Computed values

We ran r²SCAN+D3(BJ) on PdSe2 (space group Fd-3m) and found that its energy relative to the Pnnm phase is 7.62 meV per atom.

We ran RPA@r²SCAN on CN (space group F-43m) and found that its energy relative to the Pnnm phase is 2107 meV per atom.